[optB88-vdW//rev-vdW-DF2] CH3OH* → CH2OH* + H* on acac-precovered Ru(10-15) (1.8 acac/nm²), 1.69 nm² cell, acac: acetylacetonate (remark: the same calculation in rev-vdW-DF2 missed its lab check on clean surfaces' barriers): barrier height from the adsorbed reactant to the transition state = 0.97 eV, transition-state energy relative to the separately adsorbed products = 1.14 eV
[r2SCAN+rVV10//rev-vdW-DF2] HCOOH* → HCOO* + H* on acac-precovered Rh(111) (1.9 acac/nm²), 1.57 nm² cell, acac: acetylacetonate (remark: the same calculation in rev-vdW-DF2 missed its lab check on clean surfaces' barriers; the slab's lower magnetic state isn't used): barrier height from the adsorbed reactant to the transition state = 0.27 eV, transition-state energy relative to the separately adsorbed products = 0.97 eV
[RPBE//rev-vdW-DF2] the reaction CCCHCHO* → CHCHCC* + O* on Ir(100): barrier height from the adsorbed reactant to the transition state = 0.97 eV
[optB88-vdW//rev-vdW-DF2] dissociation of adsorbed Al(CH3CH(CH2)CH3)3 into adsorbed Al(CH3CH(CH2)CH3)2 and CH3CH(CH2)CH3 on Al/Ru-terminated RuAl(110) (remark: the same calculation in rev-vdW-DF2 missed its lab check): barrier height from the adsorbed reactant to the transition state = 0.18 eV, apparent activation energy relative to the gas-phase reactant = -2.48 eV